Computed values

Formula  Space group  System  Functional  Vacuum work function [eV]
Ta$_2$AsP  Imm2, no. 44  (010) facet, film thickness 6.8 Å  PBE+SOC  4.75